DFT results

| compound | case | theory | remark | transition-state energy above the molecule's lowest state beside the bond [eV] |
|---|---|---|---|---|
| densified a-SiO2 | reaction Si-O + NH3 → Si-NH2 + H-O of one molecule with one Si-O bond, scissile bond of 1.63 Å chosen to give a low-energy product, attacked Si center 4-fold coordinated by O, departing O 2-fold by Si with a bond angle of 138° | PBE0-D3(BJ) on r2SCAN+rVV10 geometries | barely checked against measurements; the glass is a bond-switching model; other bonds change too; probably about 0.2 eV too low, to judge by coupled cluster on molecules; includes the molecule's move from another atom, where it may react more easily | 0.78 |